HSE run on Ni₈Sb (space group I4/mmm), (001) face, 3.6 Å film (remark: doubtful: the cells may be in different spin or electronic states, so their differences needn't come from the stated change) finished: average DOS within approximately ±0.2 eV of the Fermi level = 0.244 states/eV per atom, spin polarisation near the Fermi level = 65.40 %, largest atomic spin magnetic moment = 0.936 μ_B
DFT-LDA run on UFe₄Al₈ (space group C2/m), In dopant on an Al site (12-fold site), 1 in 16 finished: average DOS within approximately ±0.4 eV of the Fermi level = 1.073 states/eV per atom, spin polarisation near the Fermi level = 21.57 %, total spin magnetic moment of the cell = 12.15 μ_B, largest atomic spin magnetic moment = 1.253 μ_B